Simulation summary

## Al2NP in P3m1, No. 156, neutral V_N (site 1 of 2), 32 atoms/cell
PBEsol results
remark: doubtful: the moment doesn't fit the electron count, so bands are partly filled on this k-mesh
net spin magnetisation per cell: 0.556 Bohr magnetons
highest spin magnetic moment among all atomic sites: 0.025 Bohr magnetons

## ordered CaSn0.5Ge0.5Te2 in P2/m, No. 10, Sb_Sn, site fraction 1/4
r²SCAN+rVV10 results
net spin magnetisation per cell: 1 Bohr magnetons
highest spin magnetic moment among all atomic sites: 0.414 Bohr magnetons

## BaCrSeO6 in C2, No. 5, neutral O_i, 27 atoms/cell
PBEsol results
net spin magnetisation per cell: 5.999 Bohr magnetons
highest spin magnetic moment among all atomic sites: 1.834 Bohr magnetons

## K2HTiF7 in P2_1/m, No. 11, Bi_Ti, site fraction 1/4
PBEsol results
net spin magnetisation per cell: 1 Bohr magnetons
highest spin magnetic moment among all atomic sites: 0.162 Bohr magnetons

## Mn2CoAl in F-43m, No. 216, Au_Al, dopant: Au, 6.25%
PBEsol results
remark: doubtful: the moment doesn't fit the electron count, so bands are partly filled on this k-mesh
net spin magnetisation per cell: 30.22 Bohr magnetons
highest spin magnetic moment among all atomic sites: 2.483 Bohr magnetons

## 2H delafossite YCuO2, Pb_Y, site fraction 1/8
r²SCAN+rVV10 results
remark: doubtful
net spin magnetisation per cell: 0.125 Bohr magnetons
highest spin magnetic moment among all atomic sites: 0.017 Bohr magnetons

## strontium zirconate in Pnma, No. 62, P_O (site 2 of 2), site fraction 1/24
MGGAC results
net spin magnetisation per cell: 1.003 Bohr magnetons
highest spin magnetic moment among all atomic sites: 0.344 Bohr magnetons

## CuPN2 in I-42d, Se substituting for N, 1 in 20
r²SCAN+rVV10 results
net spin magnetisation per cell: 1 Bohr magnetons
highest spin magnetic moment among all atomic sites: 0.207 Bohr magnetons

## Cu2NiSnO4 in P2/m, No. 10, Co_Cu (site 2 of 2), dopant: Co, 25%
PBEsol+U results
net spin magnetisation per cell: 6 Bohr magnetons
highest spin magnetic moment among all atomic sites: 2.096 Bohr magnetons

## P4N6O in Pnnm, No. 58, Ge_P (next to 4 N), site fraction 1/16
LDA results
net spin magnetisation per cell: 0.947 Bohr magnetons
highest spin magnetic moment among all atomic sites: 0.126 Bohr magnetons

## Zn4SeTe3 in P-43m, Sb substituting for Zn, 1 in 16
PBEsol results
net spin magnetisation per cell: 0.926 Bohr magnetons
highest spin magnetic moment among all atomic sites: 0.249 Bohr magnetons

## ruthenium(III) iodide in P-31m, No. 162, Sn_Ru, site fraction 1/6
HISS results
net spin magnetisation per cell: 4 Bohr magnetons
highest spin magnetic moment among all atomic sites: 1.673 Bohr magnetons

## Ga7AlAs8 in Cm, neutral As vacancy (site 8 of 8), 48-atom cell
SCAN+rVV10 results
remark: doubtful
net spin magnetisation per cell: 0.375 Bohr magnetons
highest spin magnetic moment among all atomic sites: 0.048 Bohr magnetons

## tetragonal perovskite strontium hafnate, Sc_Sr, site fraction 1/6
HSE06 results
net spin magnetisation per cell: 1 Bohr magnetons
highest spin magnetic moment among all atomic sites: 0.721 Bohr magnetons

## Cs2TeCl4Br2 in I4/mmm, neutral Cl vacancy, 36-atom cell
vdW-DF-cx results
net spin magnetisation per cell: 1 Bohr magnetons
highest spin magnetic moment among all atomic sites: 0.521 Bohr magnetons

## Pt7Ag2 in P-31m, No. 162, Ni_Pt (next to 6 Ag and 6 Pt), site fraction 1/21
PBEsol results
remark: doubtful
net spin magnetisation per cell: 0.932 Bohr magnetons
highest spin magnetic moment among all atomic sites: 0.603 Bohr magnetons

## antifluorite lithium oxide, Mo_Li, site fraction 1/32
Hartree-Fock results
net spin magnetisation per cell: 5 Bohr magnetons
highest spin magnetic moment among all atomic sites: 3.861 Bohr magnetons

## Sr3Al2As4 in C2/c, No. 15, Pb_Al, site fraction 1/8
r²SCAN+rVV10 results
net spin magnetisation per cell: 1 Bohr magnetons
highest spin magnetic moment among all atomic sites: 0.106 Bohr magnetons

## Sr4Zr4O11 in P1, Y substituting for Zr (site 4 of 4), 1 in 8
r2SCAN results
net spin magnetisation per cell: 1 Bohr magnetons
highest spin magnetic moment among all atomic sites: 0.049 Bohr magnetons

## pyrite-type magnesium peroxide, Y_Mg, site fraction 1/16
mBJ results
net spin magnetisation per cell: 1 Bohr magnetons
highest spin magnetic moment among all atomic sites: 0.119 Bohr magnetons

## Mn2FeTaO6 in R3, No. 146, neutral V_Mn (site 2 of 2), 40 atoms/cell
PBEsol results
net spin magnetisation per cell: 23 Bohr magnetons
highest spin magnetic moment among all atomic sites: 4.030 Bohr magnetons

## zinc blende beryllium oxide, Cl_O, site fraction 1/27
r²SCAN+D3(BJ)-ATM results
remark: doubtful
net spin magnetisation per cell: 0.354 Bohr magnetons
highest spin magnetic moment among all atomic sites: 0.004 Bohr magnetons

## Ga3AlN3P in Pm, neutral Ga vacancy (site 1 of 3), 32-atom cell
r2SCAN results
remark: doubtful: the moment doesn't fit the electron count, so bands are partly filled on this k-mesh
net spin magnetisation per cell: 0.852 Bohr magnetons
highest spin magnetic moment among all atomic sites: 0.220 Bohr magnetons

## ordered TiPtSe2.5Te1.5 in P3m1, No. 156, neutral Te_i, 36 atoms/cell
HSE06+D3(BJ) results
net spin magnetisation per cell: 0.884 Bohr magnetons
highest spin magnetic moment among all atomic sites: 0.889 Bohr magnetons

## sodium azide in R-3m, No. 166, neutral O_i, 32 atoms/cell
r2SCAN results
net spin magnetisation per cell: 2 Bohr magnetons

## CoNi3Al4 in Cmmm, No. 65, Zn_Al, dopant: Zn, 6.25%
HISS results
remark: doubtful
net spin magnetisation per cell: 7.495 Bohr magnetons

## NaTl2MnCl6 in I4/m, No. 87, neutral Tl_i, 30 atoms/cell
PBEsol results
net spin magnetisation per cell: 13 Bohr magnetons
highest spin magnetic moment among all atomic sites: 4.163 Bohr magnetons

## Mn3Pt in Pm-3m, No. 221, Co_Mn, site fraction 1/24
PBEsol results
remark: doubtful: the cells may be in different spin or electronic states, so their differences needn't come from the stated change
net spin magnetisation per cell: 13.17 Bohr magnetons

## TaCoNiAl in F-43m, Nb substituting for Ta, 1 in 8
PBEsol results
net spin magnetisation per cell: 0.095 Bohr magnetons

## MgZn5SSe5 in Cm, No. 8, neutral V_Zn (site 1 of 5), 36 atoms/cell
PBEsol results
remark: doubtful
net spin magnetisation per cell: 0.351 Bohr magnetons
highest spin magnetic moment among all atomic sites: 0.056 Bohr magnetons

## MgHgZnS3 in P3m1, No. 156, In_Hg (site 2 of 2), site fraction 1/8
r2SCAN results
remark: doubtful: the moment doesn't fit the electron count, so bands are partly filled on this k-mesh
net spin magnetisation per cell: 0.652 Bohr magnetons
highest spin magnetic moment among all atomic sites: 0.037 Bohr magnetons

## CsYSnCl6 in P312, No. 149, Se_Cl, dopant: Se, 2.78%
r2SCAN results
net spin magnetisation per cell: 1 Bohr magnetons
highest spin magnetic moment among all atomic sites: 0.251 Bohr magnetons